1. the reaction HCOOH* + O* → HCOO* + OH* on Ru(0001): r2SCAN+rVV10//rev-vdW-DF2 (remark: the same calculation in rev-vdW-DF2 missed its lab check) activation barrier from the separately adsorbed reactants 0.54 eV
2. InGaZnO4 (IGZO) in P2/m, No. 10, Ga_{Zn}–V_{O} center, with its cations ordered, on the O site with 3 In + 1 Zn neighbours at a mean 2.12 Å, net spin 0 μB at charge +3 and 1 μB at charge +2: HSE06 hybrid DFT (remark: one charge is never the lowest (negative U); the pair isn't bound at some charges; such values missed their lab check) relaxation energy (charge +3, from the geometry of charge +2) 0.95 eV, Huang Rhys factor (charge +3, from the geometry of charge +2) 36, effective phonon energy (charge +3, along the +3/+2 configuration coordinate) 21 meV, effective phonon energy (charge +2, along the +3/+2 configuration coordinate) 20 meV, emission width at 0 K (hole capture at charge +2) 0.44 eV
3. pseudomorphic W on Pt(111): r2SCAN+rVV10 (remark: this method missed its lab check on wetting; the slab's magnetism may be an artefact) energy per atom to add monolayer 1 from the unstrained bulk metal (negative if it wets) 0.46 eV, energy per atom to add monolayer 2 from the unstrained bulk metal 0.35 eV, energy per atom to add monolayer 3 from the unstrained bulk metal 0.42 eV, change in surface energy from the first monolayer, against the bulk metal 1.11 J/m², binding energy per atom of the first monolayer against free atoms (positive if bound) 7.89 eV, energy per atom to bury the first monolayer under the substrate's top layer -1.12 eV
4. amorphous SiO2 with a surface OH density of 4.1 nm⁻², surface O atom (bonded to Si, and to W of the adsorbate; 0.4 Å below the adsorbate-free surface's top heavy atom; one of 3 alike) beside the adsorbed product of the step O-H* + (O)2WF4* → (O)3WF3* + HF (earlier: WF6 binds at O-H and loses F as HF, then the grafted group loses F as HF to another O-H), coverage 0.69 per nm²: r2SCAN on r2SCAN+rVV10 geometries (remark: one small patch, and a learned potential made the glass; the surface is metastable, as it has a lower form; the product may have lower forms) Bader charge of O (ground state) -1.31 e, Bader charge of O (with the core hole, counting its charge) -0.79 e, range of the initial-state O 1s shifts over the like atoms (highest less lowest) 0.36 eV
5. Pt in Fm-3m, Zn on Pt's site at the intrinsic stacking fault on (111): RPBE on r2SCAN geometries (remark: not checked against measurements) segregation energy (on the site nearest the fault plane, negative if bound) -0.003 eV, segregation energy (on the lowest site near the fault, negative if bound) -0.038 eV
6. Ca3Pd in Pnma, No. 62, r2SCAN structure, axes c < a < b: r2SCAN + SOC + Boltzmann transport with a constant mean free path (remark: not checked against measurements) transverse orbital magnetoresistance Δρ/ρ (averaged over three axes, with field times mean free path at 100 T nm) 6.3 %, transverse orbital magnetoresistance Δρ/ρ (averaged over three axes, with field times mean free path at 1000 T nm) 130 %, longitudinal orbital magnetoresistance Δρ/ρ (averaged over three axes, with field times mean free path at 100 T nm) 2.9 %, longitudinal orbital magnetoresistance Δρ/ρ (averaged over three axes, with field times mean free path at 1000 T nm) 37 %
7. Si (Fd-3m) doped with 1.85 at.% substitutional Sb (9.2×10²⁰ cm⁻³), periodic array of neutral dopants, at the undoped r2SCAN lattice, no spin-orbit coupling: LAK on r2SCAN geometries (remark: not checked against measurements) Fermi level above the conduction band edge 0.254 eV
8. WC (tungsten carbide) in P-6m2, No. 187, Mo_{W}: r2SCAN meta-GGA (remark: not checked against measurements) solution energy (against bulk Mo and bulk W) 0.04 eV